Computed values

Task: estimate the r2SCAN+rVV10 shifted to the HSE06 gap result for C19H14NP [P-1, No. 2].
Answer: long-wavelength refractive index 1.86, ion-clamped dielectric constant 3.45, 589 nm refractive index 1.92, zero-frequency electronic birefringence Δn(0) 0.186, birefringence Δn at 589 nm 0.215 and Vd 18

Task: estimate the r2SCAN+rVV10 shifted to the HSE06 gap result for K2NpPuBr8 [P-1, No. 2].
Answer: long-wavelength refractive index 1.73, ion-clamped dielectric constant 3.00, 589 nm refractive index 1.77, zero-frequency electronic birefringence Δn(0) 0.090, birefringence Δn at 589 nm 0.111 and direct absorption onset at α = 1 μm⁻¹ 2.84 eV

Q: What does r2SCAN+rVV10 shifted to the HSE06 gap give for Cs3TlAu6S5 [P31m, No. 157]?
A: The long-wavelength refractive index is 2.27, the ion-clamped dielectric constant is 5.15, the 589 nm refractive index is 2.41, the zero-frequency electronic birefringence Δn(0) is 0.186, the birefringence Δn at 589 nm is 0.230 and the Vd is 12.

Task: estimate the r2SCAN+U shifted to the HSE06 gap result for MnVO(PO4) [P-1, No. 2].
Answer: long-wavelength refractive index 1.85, ion-clamped dielectric constant 3.41, 589 nm refractive index 1.89, zero-frequency electronic birefringence Δn(0) 0.102, birefringence Δn at 589 nm 0.120 and Vd 27

Task: estimate the r2SCAN+rVV10 shifted to the HSE06 gap result for C2H6CuISe [P21/c].
Answer: long-wavelength refractive index 1.94, ion-clamped dielectric constant 3.76, 589 nm refractive index 2.00, zero-frequency electronic birefringence Δn(0) 0.036, birefringence Δn at 589 nm 0.038 and Vd 23

Q: What does r2SCAN shifted to the HSE06 gap+SOC give for BiGaGeO5 [C2/c, No. 15]?
A: The long-wavelength refractive index is 2.14, the ion-clamped dielectric constant is 4.58, the 589 nm refractive index is 2.21, the zero-frequency electronic birefringence Δn(0) is 0.059, the birefringence Δn at 589 nm is 0.057 and the Vd is 20.

Task: estimate the r2SCAN+U shifted to the HSE06 gap result for TiVF6 [Fm-3m, No. 225].
Answer: long-wavelength refractive index 2.30, ion-clamped dielectric constant 5.30, 589 nm refractive index 0.20, direct absorption onset at α = 1 μm⁻¹ 1.42 eV, calculated absorption edge offset above Eg 0.06 eV and direct absorption onset at α = 10 μm⁻¹ 1.44 eV

Q: What does r2SCAN shifted to the HSE06 gap give for AmSb5O12 [R-3m, No. 166]?
A: The long-wavelength refractive index is 1.90, the ion-clamped dielectric constant is 3.59, the 589 nm refractive index is 1.92, the zero-frequency electronic birefringence Δn(0) is 0.016, the birefringence Δn at 589 nm is 0.015 and the Vd is 46.